Formula, Space group, Method, ΔH_f [eV per atom], measured
SrMg2Rh3, P6/mmm, r²SCAN, -0.3, -
Tl4ZrO4, C2/m, r2SCAN+rVV10, -1.7, -
Li2FeO3, P-1, r2SCAN+U, -1.9, -
NaCuFe2S4, P1, r²SCAN, -0.7, -
CsIF6, Cmcm, GGA-PBE, -1.9, -
WN2, P-6m2, r²SCAN, -0.4, -
Mn2GeSi2, Pcca, r²SCAN, -0.1, -
KBa2GdS4, I-42m, GGA-PBE, -1.8, -
Cs5CuNi2O8, Immm, r2SCAN+U, -1.1, -
MgCl2, Pa-3, r²SCAN, -2.0, "MgCl2 (hexagonal, R-3m): formation enthalpy -641.3 kJ/mol (298 K)"
Na2PdSe2, Immm, r²SCAN, -0.9, -
Lu2Tc2O7, Fd-3m, r²SCAN, -2.7, -